DFT results

Sc2Ge2O5 in P-3m1; RPA@r²SCAN; formation energy: -2.22 eV/atom
Ba3Ag2Sb4 in C2/m; DFT-HSE06; formation energy: -0.83 eV/atom
SnGe5S2Se4 in C2/m; DFT-r2SCAN; formation energy: -0.18 eV/atom
IrV5 in Cmmm; PET-OMAD-S (machine-learned potential); formation energy: -0.31 eV/atom
PdSi2 in Pnnm; DFT-HSE06 (remark: doubtful: it includes the strain energy of another functional's geometry); formation energy: -0.27 eV/atom
Ge13C in Imm2; PET-OMAD-S (machine-learned potential); formation energy: 0.15 eV/atom
Ga4Ag4SeSTe6 in Pm; PET-MAD-S 1.6 (machine-learned potential); formation energy: -0.19 eV/atom
WC in Fm-3m; MS1; formation energy: 0.47 eV/atom; vs measured: WC (P-6m2): formation enthalpy = -40.041 kJ/mol (298 K)
Cu2NiTa in Pmmn; OFR2 (remark: doubtful: it includes the strain energy of another functional's geometry); formation energy: -0.07 eV/atom
CoTi3S6 in R-3; MACE-MPA-0 (machine-learned potential); formation energy: -1.20 eV/atom
TaTiBa2O6 in Fm-3m; DFT-PBEsol; formation energy: -3.19 eV/atom
α-CdSO4 in Pmn21; DFT (LDA) (remark: doubtful: it includes the strain energy of another functional's geometry); formation energy: -1.68 eV/atom; vs measured: formation enthalpy = -926.17 kJ/mol (298 K)